First-principles data

Formula	Space group	System	Functional	Formation energy from the elements [eV per atom]	experiment
Ni2HfSi2	No. 139	-	DFT (PBEsol)	-0.82	-
3R-WS2	No. 160	two-dimensional (2D) nanosheet, layer count 1	PBE+D3(BJ)	-0.85	-
Sr5Si2Se	P4/mmm	-	DFT (PBEsol)	-0.60	-
HfNbSe4	P2/m	sheet, 1 layer	PBE+D3(BJ)	-0.92	-
ordered Al0.5Ga0.5P	No. 8	-	r2SCAN meta-GGA	-0.40	-
CdHg4STe4	Cm	-	DFT-LDA	-0.20	-
Ta2O5	No. 59	-	MACE-MPA-0 (machine-learned potential)	-3.04	Ta2O5 (phase not stated): formation enthalpy -2090 kJ/mol (298 K)
AgScGe	No. 189	-	DFT (PBEsol)	-0.64	-